DFT results

BaCaRh2Ge2 [P4mm] by DFT-PBEsol -> V/N 23.1 Å3/atom
Ga2AlN2P [Imm2], +0.5% biaxial strain in the (100) plane by DFT-r2SCAN -> lowest zone-centre optic mode frequency (negative when imaginary) 157.2 cm⁻¹
orthorhombic Si₂CSn [Fmm2, No. 42], +3% biaxial strain in the (010) plane, other dimensions held by HISS -> theoretical minimum vertical band gap 0.577 eV, strain-induced change in total energy 28.06 meV per atom, mean biaxial stress (tension positive) 7.644 GPa
BaSrZnGe [Amm2] by HSE12s -> theoretical E_gap 0.00 eV